Simulation summary

Nb2O5 [P-1], Co substituting for Nb, 1 in 8 by DFT-PBEsol (remark: doubtful: it relaxed to a cell whose proportions differ from the given one's by over 8%) => net spin magnetisation per cell 4 Bohr magnetons, maximum local spin moment 2.064 Bohr magnetons